Simulation summary

| Crystal | Case | Method | d_min(Mg-Si) at the Mg solute [Å] | d_min(Mg-W) at the Mg solute [Å] | Bader charge on the Mg solute atom [e] | Voronoi cell volume of the Mg solute [Å3] |
|---|---|---|---|---|---|---|
| Mg substituting for Si at the (114)[1-10] symmetric tilt grain boundary in C11b WSi2 | most stable site, one solute atom per 0.82 nm² | r2SCAN | 2.47 | 2.68 | 1.59 | 16.4 |